Computed values

1. the aqueous cleavage of the Ge-Si bond of GeH(SiH3)2-SiH3 (a cluster model of SiGe) by HF with H3O⁺, 3 further explicit waters, etchant at 1 mol/L, its parts already together, dissociative path: LC-ωPBE-D3(BJ)/SMD//B3LYP-D4 (remark: this method missed its lab check) ΔG(separated reactants → reactant complex) at 25 °C 30.8 kJ mol⁻¹, Gibbs energy of the first transition state relative to the separated reactants (Ge-Si breaks and 2 H transfers, 25 °C) 192.1 kJ/mol, ΔG of INT relative to isolated reactants at 25 °C (bond broken, vacated site empty) 152.6 kJ mol⁻¹, G(TS2) − ΣG(isolated reactants) for the Ge–F bond-forming step at 25 °C 163.6 kJ mol⁻¹, Gibbs energy ΔG of the post-reactive complex relative to the reactants at infinite separation (25 °C) 36.9 kJ mol⁻¹
2. OH⁻-induced Ge-H bond rupture in the Ge(GeH3)3-H germanium cluster, with N(CH3)4⁺, in water, extra explicit H2O: 3, etchant: 1 mol/L, preassociated, pathway: direct, no adduct: ωB97M-V/SMD//B3LYP-D4 (remark: this method missed its lab check) ΔG(separated reactants → reactant complex) at 25 °C 19.9 kJ mol⁻¹, intermediate free energy referenced to the free reactants (bond broken, entering group bonded to the centre, 25 °C) 111.3 kJ mol⁻¹, ΔG‡(TS2, H transfer) measured from the separated reactants at 25 °C 113.8 kJ mol⁻¹, Gibbs energy ΔG of the post-reactive complex relative to the reactants at infinite separation (25 °C) 13.7 kJ mol⁻¹
3. Si-Si bond breaking in SiH(OH)-Si by HF2⁻/NH4⁺ in water, edge site, ten-atom Si cage with H termination, (100)-face cluster model, extra explicit H2O: 3, etchant: 1 mol/L, preassociated, mechanism: associative: r2SCAN-D4/SMD//B3LYP-D4 (remark: this method missed its lab check) ΔG(separated reactants → reactant complex) at 25 °C 17.8 kJ mol⁻¹, Gibbs free energy of the first transition state (Si-F bond formation and 2 H transfers) relative to the separated reactants at 25 °C 51.7 kJ mol⁻¹, ΔG(INT1, adduct) at 25 °C relative to separated reactants 33.7 kJ mol⁻¹, Gibbs free energy ΔG at 25 °C of the second transition state, in which the Si–Si bond breaks, referenced to infinitely separated reactants 62.7 kJ mol⁻¹, relative free energy of the bond-cleaved second intermediate bearing a new group on its center (25 °C, sum of isolated reactants set to zero) 43.4 kJ mol⁻¹, ΔG‡ of TS3 (step with 2 H transfers) with respect to the separated reactants at 25 °C 37.9 kJ mol⁻¹
4. Si–O bond cleavage in Si(OH)2F-OSiH3 (a cluster model of SiO2) by HF2⁻ in aqueous solution, with 2 extra explicit water molecules and 1 M etchant, via an associative route: DLPNO-CCSD(T)/CBS//B3LYP-D4 plus ωB97M-V/SMD solvation (remark: this method missed its lab check) ΔG(separated reactants → reactant complex) at 25 °C 8.1 kJ mol⁻¹, free energy of the Si–F bond-forming transition state TS1 relative to the isolated reactants at 25 °C 24.9 kJ mol⁻¹, ΔG(INT1, adduct) at 25 °C relative to separated reactants 9.9 kJ mol⁻¹, relative Gibbs energy of the adduct INT2 (25 °C, separated reactants as zero) 29.4 kJ mol⁻¹, Gibbs energy ΔG of the post-reactive complex relative to the reactants at infinite separation (25 °C) -7.7 kJ mol⁻¹
5. F⁻-induced Si–O bond scission in the SiO2 model cluster Si(OH)2F-OSiH3 in water, with 4 extra explicit water molecules and 1 M etchant, via an associative route: LC-ωPBE-D3(BJ)/SMD//B3LYP-D4 (remark: this method missed its lab check) ΔG(separated reactants → reactant complex) at 25 °C 0.8 kJ mol⁻¹, free energy of the Si–F bond-forming transition state TS1 relative to the isolated reactants at 25 °C 23.4 kJ mol⁻¹, ΔG of the adduct intermediate with respect to the separate reactants at 25 °C 5.4 kJ mol⁻¹, ΔG(isolated reactants → transition state 2) for cleavage of the Si–O bond at 25 °C 68.9 kJ mol⁻¹, Gibbs energy ΔG of the post-reactive complex relative to the reactants at infinite separation (25 °C) 29.1 kJ mol⁻¹
6. the aqueous cleavage of the Hf-O bond of Hf(OH)3-OAl(OH)2(H2O) (a cluster model of doped or mixed HfO2) by HF2⁻, 3 further explicit waters, etchant at 1 mol/L, a path on which the metal first binds the new group: ωB97M-V/C-PCM//B3LYP-D4 (remark: this method missed its lab check; includes the metal's uptake of water; the metal may hold too few waters; forms with a further bridge, which can be much lower, were left out) ΔG(separated reactants → reactant complex) at 25 °C -112.5 kJ mol⁻¹, free energy of the Hf–F bond-forming transition state TS1 relative to the isolated reactants at 25 °C -71.9 kJ mol⁻¹, G(TS2) − ΣG(isolated reactants) for the Hf–F bond-forming step at 25 °C -106.6 kJ mol⁻¹, relative Gibbs energy of TS3 (Hf-O scission, 25 °C, separated reactants = 0) -142.1 kJ mol⁻¹
7. the aqueous cleavage of the Si-O bond of Si(OSiH3)3-OSiH3 (a cluster model of SiO2) by H3PO4 with H3O⁺, 3 further explicit waters, etchant at 1 mol/L, its parts already together, associative path: r2SCAN-D4/SMD//B3LYP-D4 (remark: this method missed its lab check) ΔG(separated reactants → reactant complex) at 25 °C 39.7 kJ mol⁻¹, Gibbs free energy of the first transition state (Si-O bond formation and 2 H transfers) relative to the separated reactants at 25 °C 76.4 kJ mol⁻¹, ΔG of the adduct intermediate with respect to the separate reactants at 25 °C 71.4 kJ mol⁻¹, ΔG(isolated reactants → transition state 2) for cleavage of the Si–O bond at 25 °C 87.8 kJ mol⁻¹, Gibbs energy ΔG of the post-reactive complex relative to the reactants at infinite separation (25 °C) 37.1 kJ mol⁻¹
8. aqueous oxidation of the Si-H bond of Si(OSiH3)2(SiH3)-H (a cluster model of silicon's native oxide) by peracetic acid with HF, extra explicit H2O: 3, etchant: 1 M and preassociated, oxidation: multistep: PBE0-D3(BJ)/SMD//B3LYP-D4 (remark: this method missed its lab check) ΔG(separated reactants → reactant complex) at 25 °C 24.5 kJ mol⁻¹, Gibbs free energy of the first transition state (Si-O bond formation and H transfer) relative to the separated reactants at 25 °C 64.6 kJ mol⁻¹, ΔG of the adduct intermediate with respect to the separate reactants at 25 °C 62.3 kJ mol⁻¹, Gibbs energy of the second transition state relative to the separated reactants, H–O forms, Si–H breaks, O–O breaks and 2 H transfers, 25 °C 87.6 kJ mol⁻¹, Gibbs energy ΔG of the post-reactive complex relative to the reactants at infinite separation (25 °C) -435.5 kJ mol⁻¹